- Ga2GeO5 (Pnnm, #58), substitutional Re impurity at the Ga site (Re_{Ga}) (6-fold site), 1 of 8 replaced: DFT-PBEsol (remark: doubtful: the moment doesn't fit the electron count, so bands are partly filled on this k-mesh) net spin magnetic moment per cell 2.389 μB, maximum site-projected spin moment 1.304 μB
- Hf2NbO8Sc (C2, #5), substitutional F impurity at the O site (F_{O}) (4-fold site), 1 of 16 replaced: BEEF-vdW net spin magnetic moment per cell 1 μB, maximum site-projected spin moment 0.695 μB
- CdAs2 (I4122), Ta substituting for Cd, 1 in 8: MS2 (remark: doubtful: the moment doesn't fit the electron count, so bands are partly filled on this k-mesh) net spin magnetic moment per cell 1.148 μB, maximum site-projected spin moment 0.701 μB
- vacancy-ordered double perovskite cesium tellurium bromide, substitutional Se impurity at the Br site (Se_{Br}), 1 of 24 replaced: DFT-PBEsol net spin magnetic moment per cell 1 μB, maximum site-projected spin moment 0.294 μB
- monoclinic gadolinium niobate, substitutional H impurity at the O site (H_{O}) (4-fold site), doped with 12.5% hydrogen: PBEsol+SOC net spin magnetic moment per cell 12.91 μB, maximum site-projected spin moment 6.677 μB, largest single-atom μ_orb (magnitude) 0.091 μB
- CuAu-ordered CuInS2 (P-4m2), Ni substituting for In, 1 in 8: DFT-r2SCAN (remark: doubtful: the moment doesn't fit the electron count, so bands are partly filled on this k-mesh) net spin magnetic moment per cell 2.889 μB, maximum site-projected spin moment 1.354 μB
- KCuHfS3 (Cmcm), neutral Cu-on-Hf antisite, 36-atom cell: AM05 (remark: doubtful: the moment doesn't fit the electron count, so bands are partly filled on this k-mesh) net spin magnetic moment per cell 0.606 μB, maximum site-projected spin moment 0.143 μB
- Fe9NiPdPt (Amm2, #38), neutral interstitial N atom (N_{i}), 24 atoms/cell: DFT-HSE06 net spin magnetic moment per cell 57.47 μB, maximum site-projected spin moment 3.226 μB
- IGZO (R3m, #160), substitutional Nb impurity at the In site (Nb_{In}), 1 of 4 replaced: WC (remark: doubtful: the moment doesn't fit the electron count, so bands are partly filled on this k-mesh) net spin magnetic moment per cell 1.313 μB, maximum site-projected spin moment 1.006 μB
- Pb4S2SeTe (P4mm), Sb substituting for Te, 1 in 4: DFT-r2SCAN (remark: doubtful: the moment doesn't fit the electron count, so bands are partly filled on this k-mesh) net spin magnetic moment per cell 0.557 μB, maximum site-projected spin moment 0.096 μB
- Cd6HgTe7 (R3m, #160), neutral Cd-on-Te antisite (Cd_{Te}) (site 2 of 7), 42 atoms/cell: DFT-PBEsol (remark: doubtful) net spin magnetic moment per cell 0.169 μB, maximum site-projected spin moment 0.018 μB
- ordered Si0.5Ge0.5 (P-4m2, #115), neutral Ge monovacancy (V_{Ge}) (next to 2 Ge and 2 Si), 64 atoms/cell: r2SCAN+rVV10 (remark: doubtful: the moment doesn't fit the electron count, so bands are partly filled on this k-mesh) net spin magnetic moment per cell 0.750 μB, maximum site-projected spin moment 0.121 μB
- Rb2CaNiF6 (Fm-3m), Ga substituting for Ni, 1 in 4: AK13 net spin magnetic moment per cell 5 μB, maximum site-projected spin moment 1.536 μB
- Cu5O13Sc5 (P1, #1), substitutional Y impurity at the Sc site (Y_{Sc}) (site 3 of 5), doped with 20% yttrium: DFT-r2SCAN net spin magnetic moment per cell 2 μB, maximum site-projected spin moment 0.596 μB
- Mg2CuTeO6 (P1), neutral Mg vacancy (5-fold site), 30-atom cell: r2SCAN-L net spin magnetic moment per cell 3 μB, maximum site-projected spin moment 0.835 μB
- 1T-HfS2 (P-3m1), Er substituting for Hf, 1 in 9: MGGAC (remark: doubtful) net spin magnetic moment per cell 2.97 μB, maximum site-projected spin moment 2.967 μB